Sm6BiO12 [R-3] by r2SCAN+rVV10, for the best-conducting or the mean polarisation (remark: above a zero of ε1 at 0.89 eV that is too damped to count) -> energy of the lowest plasmon for the best-conducting or the mean polarisation 13.61 eV
trigonal Sc9Mg3O2 [P-3m1, no. 164] by r2SCAN+rVV10, for the best-conducting or the mean polarisation (remark: above a zero of ε1 at 0.39 eV that is too damped to count) -> energy of the lowest plasmon for the best-conducting or the mean polarisation 6.43 eV
MgCu2-type ZrW2 by r2SCAN, for the best-conducting or the mean polarisation (remark: above a zero of ε1 at 0.68 eV that is too damped to count) -> energy of the lowest plasmon for the best-conducting or the mean polarisation 10.54 eV
orthorhombic Ti2CN [Imma, no. 74], wavelength: 633, thickness: 10 by PBEsol, for the best-conducting or the mean polarisation (remark: above a zero of ε1 at 1.73 eV that is too damped to count) -> energy of the lowest plasmon for the best-conducting or the mean polarisation 12.01 eV